PET-MAD-S 1.6 (machine-learned potential) gives potassium strontium tantalum oxide (K₂SrTa₂O₇) (space group I4/mmm) (-1% axial strain in the [110] direction) a ΔE vs. the undeformed cell of 0.905 meV per atom and a σ (uniaxial, tension positive) of -2.015 GPa.
MACE-MPA-0 (machine-learned potential) gives Mn₆B₂Si (space group Immm) (-2.4% biaxial strain in (100), no Poisson relaxation) a ΔE vs. the undeformed cell of 16.50 meV per atom and a mean in-plane stress (negative in compression) of -12.20 GPa.